{"compound": "KSbO2", "space_group": "C2/c", "method": "r2SCAN+rVV10", "E_f [eV per atom]": -1.7}